Y$_{8}$Se$_{3}$ (R$\bar{3}$m) by r²SCAN → ΔH$_{f}$ -1.0 eV atom⁻¹
TaCu3 (Fm-3m) by HSE06 → compression modulus 176 GPa